At the PBE+D3(BJ) level, the (10-10) surface of AuCu3Sn4 (P-3m1) (7.4 Å film) shows an electronic DOS in a window of about ±0.2 eV centered on the Fermi energy of 0.546 states/eV per atom.

At the r²SCAN level, a two-dimensional structure of molybdenum(IV) telluride (MoTe2) (P21/m, #11) (2-layer stack) shows an electronic DOS in a window of about ±0.2 eV centered on the Fermi energy of 0.247 states/eV per atom.

According to PBEsol, the (001) surface plane of Ni2GeSi (P21/m, #11) (film 11.3 angstroms in thickness) has an electronic DOS in a window of about ±0.2 eV centered on the Fermi energy of 0.429 states/eV per atom.

According to PBE, CrSi2-type tantalum digermanide has an electronic DOS in a window of about ±0.2 eV centered on the Fermi energy of 0.383 states/eV per atom.

At the r2SCAN+rVV10 level, full-Heusler Ni2MnSn shows an electronic DOS in a window of about ±0.2 eV centered on the Fermi energy of 0.503 states/eV per atom, a mean carrier speed at the Fermi energy of 5.739 10⁵ m/s, a spin polarization near the Fermi level of -22.76 % and a maximum local spin moment of 3.833 μB.

At the optB88-vdW level, CaCuP (P63/mmc, #194) shows an electronic DOS in a window of about ±0.2 eV centered on the Fermi energy of 0.136 states/eV per atom.

According to PBEsol, the (101) surface plane of Co2NiSi6 (I4/mmm, #139) (film 7.4 angstroms in thickness) has an electronic DOS in a window of about ±0.2 eV centered on the Fermi energy of 0.460 states/eV per atom.

According to r²SCAN, the (001) surface plane of Ru2Rh (C2/m, #12) (film 6.1 angstroms in thickness) has an electronic DOS in a window of about ±0.2 eV centered on the Fermi energy of 1.341 states/eV per atom.